Computed values

compound  symmetry  case  method  mean density of states in a window of roughly ±0.4 eV centred on E_F [states/eV per atom]
S₄Se₄Sn₃Ta  P2/m  I-on-Se substitution (I_{Se}) (next to 3 Sn), on 1 of 8 sublattice sites  r2SCAN  0.257